Calculated properties

r²SCAN gives a Si_i center in 3C-GaP (at the lowest point of the migration energy curve) (remark: a rival form or path lies close; not checked against measurements) an elastic dipole P at charge +2, Fermi level at the valence band maximum, with P_ij = P δ_ij (positive for expansion of the host) of 12.0 eV.

r²SCAN predicts that an O atom (bonded to 2 Ga and 1 Zn; 3.89 Å from the defect) at interstitial H (charge +1; as a hydroxyl; nearest metals In at 2.8 Å, Zn at 2.9 Å, In at 3.0 Å, Zn at 3.0 Å and In at 3.1 Å) in reduced-density amorphous InGaZnO4 (ρ = 5.24 g cm⁻³) (remark: not checked against measurements; a learned potential made the glass; includes a lasting rearrangement of the glass; without the cell's charged background, about 0.2 eV higher per unit of positive charge; with the core hole its sign may differ) has an initial-state oxygen 1s core-electron binding energy minus its mean value in the film without defects of 0.13 eV and an initial-state ΔBE(O 1s) vs. the same atom without the defect of 0.14 eV.

RPBE//rev-vdW-DF2 gives the reaction SiHF* → SiF* + H* on Mo(321) (remark: not checked against measurements) a surface reaction energy ΔE, each adsorbate in its own cell of -0.51 eV.

PBE0-D3(BJ)//ωB97X-D3(BJ) predicts that the ionizing collision of an electron with a free CaH molecule yielding Ca + H⁺ + 2e (remark: not checked against measurements) has a thermodynamic threshold (T = 0 K) of 15.42 eV.

r²SCAN+rVV10 on rescaled r²SCAN geometries predicts that vacancy-trapped nitrogen in Hf [P6_3/mmc, no. 194] (N coordination: 5 Hf, incl. E_f(vacancy), N source: NH3, H2 released) (remark: not checked against measurements; a site further from the vacancy may bind it more) has a solution energy without ZPE correction of -0.28 eV and a ΔE_sol (with r2SCAN ZPE correction) of -0.71 eV.

HSE06 predicts that a-ZrO2/a-SiO2 interface with a nearby oxygen vacancy (2.7 Å from interface 1 in a-ZrO2, coordinated by 3 Zr) (remark: one site in one model) has a spin-only total magnetic moment of the supercell, charge state +2 of 0.00 μB and a closest Zr–Zr distance across the vacancy at charge +2 of 3.49 Å.

r²SCAN gives B on Si's site next to C on Si's site in alpha-quartz SiO2 [P3221] (in its lowest form at each charge) (remark: the pair may not be bound; not checked against measurements) an Ω_rel for q = -1 with E_F at the valence-band maximum of -42.1 Å³, a relaxation volume for q = -1, E_F at the CBM of -57.0 Å³, a change in formation energy per unit tensile biaxial strain in the (001) plane for charge state -1 with the Fermi level at the valence band maximum of 155 meV/%, a strain derivative of the defect formation energy for uniaxial stress along [100] (tensile strain positive), charge state -1, E_F at the VBM, minimum over defect orientations of 37 meV/% and a formation energy change per unit tensile strain under [100] uniaxial stress, highest value over orientations, q = -1, E_F at the valence band maximum of 95 meV/%.

PBE0-D3(BJ)//ωB97X-D3(BJ) predicts that the gas-phase dissociative electron attachment e⁻ + Rh(MeCp)(C2H4)2 → Rh(C2H4)2 + MeCp⁻ (remark: not checked against measurements) has a thermodynamic threshold (T = 0 K) of 1.77 eV.

a collision-limit estimate on PBE0-D3(BJ) predicts that the gas-phase reaction TaFCl4 → TaFCl3 + Cl (remark: not checked against measurements) has an upper-bound log10 k(p→∞) at 200 °C, with k in s⁻¹ of -23.0, an upper-bound log10 k(p→∞) at 300 °C, with k in s⁻¹ of -15.9 and an upper-bound log10 k(p→∞) at 400 °C, with k in s⁻¹ of -10.9.

RPBE on r²SCAN+rVV10 geometries predicts that isolated Hf atom on a suspended pristine 1H-MoSe2 monolayer (remark: the same calculation in r2SCAN+rVV10 missed its lab check; the top is a crossing of two electronic states; a lower path may be missing; the highest hop lies on one face, not in the crossing) has a relative energy of the permeation transition state (reference: isolated atom) of -1.15 eV.

r²SCAN+rVV10//rev-vdW-DF2 gives the reaction Rh(acac)(cod)* → Rh(CH3C(O)CHC(CH2)O)(cod)* + H* on Rh(111) precovered with 10.2 H per nm² (1.57 nm² cell, acac: acetylacetonate, cod: 1,5-cyclooctadiene) (remark: the same calculation in rev-vdW-DF2 missed its lab check on clean surfaces' barriers; the slab's lower magnetic state isn't used) a transition-state energy relative to the adsorbed reactant of 0.57 eV and a transition-state energy relative to that on the clean surface, both referenced to the gas phase of 0.54 eV.

ωB97X-D3(BJ) gives gaseous Ru(C2Me2)(CO)4⁺ (doublet, cation of: (2-butyne)tetracarbonylruthenium) a Hirshfeld atomic charge of Ru of 0.32 e, a Hirshfeld charge on the 2-butyne ligand of 0.28 e, a lowest Hirshfeld charge on any carbonyl ligand of 0.08 e, a most positive stockholder (Hirshfeld) charge on a single carbon monoxide ligand of 0.12 e, a Hirshfeld spin on Ru of 0.64 and a Hirshfeld spin population on the 2-butyne ligand of 0.09.

ωB97X-D3(BJ) predicts that the transition state for gas-phase ligand exchange between TaBr5 and SiCl4 to give TaBr4Cl and SiBrCl3 (via the spin-singlet route) has a breaking Ta–Br bond length of 2.65 Å, a Mayer bond order (MBO) of the Ta–Br bond being broken of 0.62, a breaking Si–Cl bond length of 2.30 Å, a Mayer bond order (MBO) of the Si–Cl bond being broken of 0.71, a Ta-Cl distance (forming bond) of 2.54 Å and a Mayer bond order of the forming Ta-Cl bond of 0.58.

B2GP-PLYP-D3(BJ)//ωB97X-D3(BJ) gives gaseous FeOCl2 (name: dichlorooxoiron) (remark: not checked against measurements; spin-contaminated) a VIE of 10.84 eV, a first adiabatic ionization energy (cation relaxes to a rearranged structure) of 9.53 eV, a vertical electron affinity (VEA) of 3.72 eV and an adiabatic electron affinity (EA_a) of 4.69 eV.

r²SCAN+rVV10 gives a slab model of the orthorhombic Pca21 HfO2 (001) surface (free-standing, 12 cation layers) (polar direction c, 26 Å² surface cell with 1 F⁻ attached to the positive face and 1 O exchanged for F on the negative face) (remark: not checked against measurements; the k-mesh can miss a band edge) an ionization potential E_vac − E_VBM at the positively polarized surface of 6.89 eV, an IP (P⁻ surface) of 7.27 eV, an electron affinity (positive polarization face) of 2.75 eV, an electron affinity (EA) on the face with negative polarisation charge of 3.13 eV and a calculated energy band gap (counting any surface states) of 4.2 eV.

harmonic transition-state theory on r²SCAN+rVV10//rev-vdW-DF2 gives the reaction Al(CH3)3Cl* → Al(CH3)2Cl* + CH3* on Al-terminated θ-CuAl2(001) (remark: the same calculation in rev-vdW-DF2 missed its lab check on barriers; the saddle has no imaginary mode on a rigid slab; an earlier saddle may be higher) a log10(k_1/s⁻¹), forward step, T = 200 °C of 8.3, a log10(k_1/s⁻¹), forward step, T = 300 °C of 9.0, a log10(k_1/s⁻¹), forward step, T = 400 °C of 9.5 and a log₁₀(k_−1/s⁻¹), reverse step, per site with θ = 1 for each reacting adsorbate, T = 300 °C of 3.7.

r²SCAN-D4/SMD//B3LYP-D4 gives the aqueous Si(OH)3-F + H3PO4 reaction (Si-F cleavage) (3 added explicit waters, c(etchant) = 1 mol/L, along the associative path) (remark: this method missed its lab check) a Gibbs free energy barrier at 25 °C (largest rise from the reactants or any preceding minimum) of 57.7 kJ/mol and a decadic logarithm of the Eyring–Polanyi rate per bond in s⁻¹ at 25 °C with etchant at 1 mol dm⁻³ of 2.7.

scalar-relativistic LDA predicts that an isolated pair of neutral Sc and Ti atoms (lowest electronic state found, head-on collision, by centre-of-mass energy) (remark: not checked against measurements) has a classical turning point at 1 eV of 1.546 Å, a classical turning point at 3 eV of 1.483 Å, a classical turning point at 10 eV of 1.350 Å, a classical turning point at 30 eV of 1.165 Å, a classical turning point at 100 eV of 0.915 Å and a classical turning point at 300 eV of 0.700 Å.

CCSD(T)//ωB97X-D3(BJ) predicts that gaseous GaCl3(CO) (name: carbonyltrichlorogallium) (remark: not checked against measurements) has a VIE of 11.64 eV, an IE_ad of 10.90 eV, a vertical electron affinity (VEA) of 0.01 eV, an adiabatic electron affinity (EA_a) of 1.76 eV and a vertical electron detachment energy of the anion of 2.92 eV.

r²SCAN on r²SCAN+rVV10 geometries gives a free-standing (111) film of 8 cation layers cut from monoclinic (P21/c) Hf0.5Zr0.5O2 (Hf and Zr in alternate planes, with 4 × (O replaced by 2 F) on each face per 49 Å² cell) (remark: not checked against measurements) a surface energy (mean of both faces, relative to the crystal and free HF and H2O at 0 K) of -0.9 J/m^2, an excess energy over the bulk monoclinic (P21/c) polymorph and free HF and H2O molecules at 0 K of -176.0 meV per cation, an E(products) − E(reactants) per O replaced by 2 F when the clean slab reacts with HF and liberates H2O of -1.781 eV and an absolute value of the vacuum-level discontinuity across the film of 0.03 eV.

r²SCAN+rVV10 predicts that a 3-atom Rh cluster on TiN(111), with a full layer of O in the places of the next N, and H on one O in three (most stable configuration found, no reaction with the surface) (remark: this method missed its lab check; rests on an intact structure that is metastable against reacting with the surface; an idealized termination) has an E_b = [n E_adatom/slab − E_cluster/slab − (n − 1) E_slab]/n of 0.91 eV, an energy cost of splitting off one atom as an isolated adatom of 1.88 eV, an energy per atom above the bulk-metal reference of 3.12 eV and an E_bind per atom, free-atom reference (positive = stable) of 2.67 eV.

LDA predicts that an α-In2Se3 vdW bilayer stacked AcBbA BcCaB with fourfold coordination in the two inner cation planes (ε_biaxial = +2%, registry given bottom first, anions in caps) (remark: not checked against measurements; a layer's own planes slip at some shifts, so it may keep its form only by symmetry) has an E_VBM − E_vac (top side) of -6.592 eV and a conduction band minimum relative to the top vacuum level of -6.157 eV.

PW6B95-D3(BJ)//ωB97X-D3(BJ) predicts that the vapor-phase conversion of VOCl3 and AlH3 into VH(O)Cl2 and AlH2Cl by exchange of ligands (remark: not checked against measurements) has an enthalpy of reaction at 298 K of -29.5 kJ/mol.

a collision-limit estimate on PBE0-D3(BJ) predicts that the gas-phase reaction P(NH2)3 → P(NH2)2 + NH2 (remark: not checked against measurements) has an upper-bound log10 k(p→∞) at 200 °C, with k in s⁻¹ of -17.9, an upper-bound log10 k(p→∞) at 300 °C, with k in s⁻¹ of -11.5 and an upper-bound log10 k(p→∞) at 400 °C, with k in s⁻¹ of -7.0.